| compound | symmetry | method | volume per atom [Å³/atom] |
|---|---|---|---|
| CuTiTeO5 | P-1 | r2SCAN+rVV10 | 11.8 |
| Mn₂AuS₃ | Ibam | DFT (r2SCAN) | 21.6 |